Task: estimate the CCSD(T)//ωB97X-D3(BJ) result for the TiH⁻ + Cl dissociation channel of electron attachment to an isolated TiHCl molecule (remark: not checked against measurements).
Answer: thermochemical threshold E_th(0 K) 4.18 eV